{"formula": "tetragonal Ni2PtFe", "sg": "P4/mmm, tetragonal", "xc": "SCAN", "density of states within about 0.2 eV of the Fermi level [states/eV per atom]": 0.532, "mean Fermi velocity [10⁵ m/s]": 3.978, "spin polarisation near the Fermi level [%]": -62.46, "largest spin moment on one atom [μB]": 3.341}